DFT results

| compound | space group | case | method | remark | result |
|---|---|---|---|---|---|
| MgAgCu | Imma, #74 | -2% uniaxial deformation along [010] | EAM (force field) | - | energy relative to the unstrained cell 1.768 meV/atom; uniaxial stress, positive in tension -1.655 GPa |
| Fe2Co2N | P4/mmm | +0.8% biaxial strain in the (001) plane | MACE-MPA-0 (machine-learned potential) | - | energy relative to the unstrained cell 1.271 meV/atom; mean in-plane stress, positive in tension 2.412 GPa |
| TeSe5 | C2, #5 | under biaxial strain of -2.4% in the (001) plane | PBE+D3(BJ) | - | energy relative to the unstrained cell 4.163 meV/atom; mean in-plane stress, positive in tension -0.924 GPa |
| RuFeBr6 | - | free-standing 2D crystal, biaxial strain ε_∥ = -0.8% | PET-OMat-S (machine-learned potential) | - | energy relative to the unstrained cell 6.757 meV/atom; mean in-plane stress, positive in tension -0.896 N/m |
| Sr2GaMnO5F | Pmmm, #47 | +4.5% [100]/[001] shear strain | PET-OMat-S (machine-learned potential) | not the ground state | energy relative to the unstrained cell 7.484 meV/atom; shear stress 4.407 GPa |
| ordered Hf0.75Zr0.25O2 | Amm2, #38 | +5.4% [010]/[100] shear strain | MACE-MPA-0 (machine-learned potential) | - | energy relative to the unstrained cell 18.20 meV/atom; shear stress 9.428 GPa |
| LuAuGe | P63mc | +1% uniaxial strain along [0001] | MACE-MPA-0 (machine-learned potential) | - | energy relative to the unstrained cell 0.433 meV/atom; uniaxial stress, positive in tension 0.694 GPa |
| Hf2VN3 | P-3m1, #164 | under biaxial strain of -1.2% in the (11-20) plane | MACE-MPA-0 (machine-learned potential) | - | energy relative to the unstrained cell 4.502 meV/atom; mean in-plane stress, positive in tension -5.728 GPa |